DFT results

MoCl₄(ads) on CH₃-precovered Mo(321) with a CH₃ areal density of 7.2 × 10^14 cm⁻², in-plane cell area 1.11 nm²
functional: RPBE//rev-vdW-DF2
remark: the same calculation in rev-vdW-DF2 missed its lab check on clean surfaces; the layer rearranges into a higher form than its reference, and a lower one may exist; an adsorbed state may be short-lived; it may split as it lands; the search may have missed a lower arrangement of the layer
ΔΔE_ads vs. clean surface (positive = weaker binding): 3.69 eV

Mo(PF₃)₆ on the Si-terminated tetragonal MoSi₂(112) surface at an initial Mo coverage of 19.4 atoms/nm², in-plane cell area 1.65 nm²
functional: RPBE//rev-vdW-DF2
remark: the same calculation in rev-vdW-DF2 missed its lab check on clean surfaces; it binds differently on the clean surface
ΔΔE_ads vs. clean surface (positive = weaker binding): 0.17 eV